When ordered LaCN2Br0.5Cl0.5 (P-1, #2) (periodic 2/2 multilayer) is calculated with DFT (r2SCAN), the theoretical density is 4.755 g/cm3, the mean NN distance is 1.864 Å, the lattice parameter along the a axis is 5.370 Å, the b is 7.711 Å, the c-axis length is 8.108 Å and the average bond length from Cl to its 16 closest atoms is 3.307 Å.